The Ti-Zr pair (TiHf–ZrHf) in hafnium dioxide (HfO₂) (space group No. 29) (charge -1, spin 1/2, about C1 symmetry, nucleus: O with 1 Ti at 2.03 Å, 1 Hf at 2.11 Å and 1 Zr at 2.11 Å, 2.03 Å from the atom with the most spin) was studied in HSE06 (remark: the electron may be partly the host's own), where its local p-channel spin population (PAW-sphere projection) equals -0.003 electrons.